DFT results

* Ca2SiGe3O10 (P-1): TM computed band gap 3.2 eV
* solid hydrogen peroxide (HO) (P41212), +0.8% biaxial strain in the (110) plane: PET-OMat-S+D3(BJ) (machine-learned potential) lowest optical phonon at the zone centre (negative if imaginary) 101.4 cm⁻¹
* orthorhombic LuYAt6 (Amm2): rev-vdW-DF2 electron effective mass 0.60 electron masses
* sulvanite-type VCu3Te4: PBEsol+DMFT largest lasting moment of a d shell in the paramagnet 0.032 μB, largest instantaneous moment of a d shell 1.890 μB
* trigonal Ca2SrF6 (P-31m), under biaxial strain of -0.8% in the (0001) plane: DFT-r2SCAN volume 17 Å³ per atom
* IrNiSi4 (P4/mmm): HISS (remark: without LO-TO splitting) highest zone-center phonon 451 cm⁻¹
* tetragonal ZrHfN2O (I4mm), at p = 3 GPa: DFT-PBEsol lowest optical phonon at the zone centre (negative if imaginary) 154.9 cm⁻¹, mean lattice thermal conductivity at 300 K 17.58 W/(m K), mean lattice thermal conductivity at 300 K with a single isotope of each element 17.67 W/(m K)
* trigonal ordered Rb0.5K2.5P (P3m1), under biaxial strain of +0.75% in the (0001) plane: PET-OMat-S+D3(BJ) (machine-learned potential) energy relative to the unstrained cell 0.470 meV/atom, mean in-plane stress, positive in tension 0.282 GPa